Calculations on CrMn2Pt (P4/mmm) with DFT (PBEsol) (remark: doubtful) yield an elastic tensor component C13 of 122.8 GPa, an elastic tensor component C33 of 325.3 GPa, an elastic tensor component C44 of 180.0 GPa, a largest on-site spin moment of 2.081 Bohr magnetons and a Poisson's ratio from the Hill-averaged bulk and shear moduli of 0.194.
Calculations on Ti2Pd2GaBi (I-42d) with DFT (PBEsol) yield an elastic tensor component C13 of 102.7 GPa, an elastic tensor component C33 of 169.0 GPa, an elastic tensor component C44 of 56.23 GPa, a Poisson's ratio from the Hill-averaged bulk and shear moduli of 0.339, a polycrystalline P-wave velocity of 4.639 km s⁻¹ and a polycrystalline transverse sound velocity of 2.291 km s⁻¹.
With DFT (PBEsol), we obtain for VRuGa (I4mm) an elastic tensor component C13 of 178.9 GPa, an elastic tensor component C33 of 259.3 GPa, an elastic tensor component C44 of 115.1 GPa, a Poisson's ratio from the Hill-averaged bulk and shear moduli of 0.303, a polycrystalline P-wave velocity of 6.106 km s⁻¹ and a polycrystalline transverse sound velocity of 3.247 km s⁻¹.
With DFT (PBEsol), we obtain for InAl2NP2 (I-4m2) an elastic tensor component C13 of 77.14 GPa, an elastic tensor component C33 of 105.6 GPa, an elastic tensor component C44 of 50.71 GPa, a Poisson's ratio from the Hill-averaged bulk and shear moduli of 0.305, a Vickers hardness HV from an empirical formula of 6.623 GPa and a polycrystalline P-wave velocity of 6.376 km s⁻¹.
Calculations on MgCd2STe2 (P3m1) with DFT (PBEsol) yield an elastic tensor component C13 of 30.57 GPa, an elastic tensor component C33 of 72.90 GPa, an elastic tensor component C44 of 10.75 GPa, a Poisson's ratio from the Hill-averaged bulk and shear moduli of 0.359, a polycrystalline P-wave velocity of 3.557 km s⁻¹ and a polycrystalline transverse sound velocity of 1.667 km s⁻¹.
With DFT (PBEsol), we obtain for MnRh5Cu2 (I4/mmm) an elastic tensor component C13 of 183.6 GPa, an elastic tensor component C33 of 303.2 GPa, an elastic tensor component C44 of 157.8 GPa, a largest on-site spin moment of 2.410 Bohr magnetons, a Poisson's ratio from the Hill-averaged bulk and shear moduli of 0.281 and a polycrystalline P-wave velocity of 5.910 km s⁻¹.
With DFT (PBEsol), we obtain for ordered Mg0.5Cd0.25Zn0.25Te (R3m) an elastic tensor component C13 of 27.20 GPa, an elastic tensor component C33 of 69.48 GPa, an elastic tensor component C44 of 11.62 GPa, a Poisson's ratio from the Hill-averaged bulk and shear moduli of 0.343, a polycrystalline P-wave velocity of 3.515 km s⁻¹ and a polycrystalline transverse sound velocity of 1.719 km s⁻¹.
With r2SCAN meta-GGA, we obtain for Ti3Co2Cu (P-3m1) an elastic tensor component C13 of 88.57 GPa, an elastic tensor component C33 of 275.3 GPa, an elastic tensor component C44 of 61.97 GPa, a largest on-site spin moment of 1.485 Bohr magnetons, a Poisson's ratio from the Hill-averaged bulk and shear moduli of 0.300 and a polycrystalline P-wave velocity of 6.084 km s⁻¹.
With DFT (PBEsol), we obtain for Ni8Cu (I4/mmm) an elastic tensor component C13 of 183.1 GPa, an elastic tensor component C33 of 302.3 GPa, an elastic tensor component C44 of 138.6 GPa, a largest on-site spin moment of 0.593 Bohr magnetons, a Poisson's ratio from the Hill-averaged bulk and shear moduli of 0.308 and a polycrystalline P-wave velocity of 6.144 km s⁻¹.
Calculations on SrCaPI (R3m) with DFT (PBEsol) yield an elastic tensor component C13 of 19.75 GPa, an elastic tensor component C33 of 52.19 GPa, an elastic tensor component C44 of 19.65 GPa and a Poisson's ratio from the Hill-averaged bulk and shear moduli of 0.245.
With DFT (PBEsol), we obtain for Ti2Co3Ga (P-3m1) an elastic tensor component C13 of 123.3 GPa, an elastic tensor component C33 of 335.1 GPa, an elastic tensor component C44 of 83.60 GPa, a largest on-site spin moment of 0.844 Bohr magnetons, a Poisson's ratio from the Hill-averaged bulk and shear moduli of 0.297 and a polycrystalline P-wave velocity of 6.403 km s⁻¹.
With DFT (PBEsol), we obtain for Al2TeSe4 (I4/m) an elastic tensor component C13 of 12.22 GPa, an elastic tensor component C33 of 89.12 GPa, an elastic tensor component C44 of 19.68 GPa, a Poisson's ratio from the Hill-averaged bulk and shear moduli of 0.148, a polycrystalline P-wave velocity of 3.367 km s⁻¹ and a polycrystalline transverse sound velocity of 2.163 km s⁻¹.
Calculations on In2SbTe (P4/mmm) with DFT (PBEsol) yield an elastic tensor component C13 of 26.12 GPa, an elastic tensor component C33 of 111.6 GPa, an elastic tensor component C44 of 18.82 GPa, a Poisson's ratio from the Hill-averaged bulk and shear moduli of 0.306, a polycrystalline P-wave velocity of 3.482 km s⁻¹ and a polycrystalline transverse sound velocity of 1.842 km s⁻¹.
With DFT (PBEsol), we obtain for CoCuSnBi (P3m1) an elastic tensor component C13 of 74.66 GPa, an elastic tensor component C33 of 162.3 GPa, an elastic tensor component C44 of 58.03 GPa, a Poisson's ratio from the Hill-averaged bulk and shear moduli of 0.308, a polycrystalline P-wave velocity of 4.009 km s⁻¹ and a polycrystalline transverse sound velocity of 2.113 km s⁻¹.
Calculations on Y2PdAg (P4/mmm) with DFT (PBEsol) yield an elastic tensor component C13 of 68.47 GPa, an elastic tensor component C33 of 114.7 GPa, an elastic tensor component C44 of 33.85 GPa, a Poisson's ratio from the Hill-averaged bulk and shear moduli of 0.336, a polycrystalline P-wave velocity of 4.148 km s⁻¹ and a polycrystalline transverse sound velocity of 2.060 km s⁻¹.
With DFT (PBEsol), we obtain for BaPtGa2 (R-3m) an elastic tensor component C13 of 33.70 GPa, an elastic tensor component C33 of 87.88 GPa, an elastic tensor component C44 of 24.17 GPa, a Poisson's ratio from the Hill-averaged bulk and shear moduli of 0.313, a polycrystalline P-wave velocity of 3.549 km s⁻¹ and a polycrystalline transverse sound velocity of 1.850 km s⁻¹.